When AgBiO12Ta4 [P-1] is calculated with SevenNet-0 (machine-learned potential) (remark: without LO-TO splitting), the highest zone-center phonon frequency is 939 cm⁻¹.
We ran rVV10 on GeSb2Se4 [R3m] (remark: without LO-TO splitting) and found that its highest zone-center phonon frequency is 199 cm⁻¹.